DFT results

Calculations on a surface Cu atom (bonded to 9 Cu, and to Si of the adsorbate; 0.1 Å above the adsorbate-free surface's top heavy atom; one of 2 alike) beside the adsorbed product of the step SiMe3(NMe2) → SiMe3* + NMe2* on bare Cu(111) (coverage 1.14 per nm²) with PBEsol ΔSCF on r²SCAN+rVV10 geometries (remark: its lab check passed, but had no case like this; the product may have lower forms) yield a Cu 2p3/2 core-electron binding energy (CEBE) from E_F on a scale anchored to one measured line of 932.70 eV and a Cu 2p3/2 relative binding energy (substrate line set to zero) of -0.11 eV.